{"formula": "V_O–H complex near the a-Al2O3/a-InGaZnO4 interface", "case": "0.4 Å into the amorphous Al2O3 from interface 2", "xc": "HSE06", "remark": "one site in one model; includes a wider rearrangement of the stack; an unsure charge correction; a lower structure may be missing; the passivant doesn't stay bonded at the defect; binding against interstitial H probably comes from the glass's unlike sites, not an attraction; not checked against measurements", "energy to release H to an interstitial site 5.2 Å into amorphous Al2O3, Fermi level at mid-gap of amorphous InGaZnO4 [eV]": 0.68}